Calculated properties

At the PET-OMat-S (machine-learned potential) level, Ti2Fe4SnC (space group R-3m) shows a bulk modulus of 147 GPa.
According to WC, rock-salt indium nitride (space group Fm-3m) has a bulk modulus of 180 GPa. In the lab, InN (Fm-3m) shows a bulk modulus of 163 GPa (rock-salt, high-pressure phase, zero-pressure value, energy-dispersive XRD).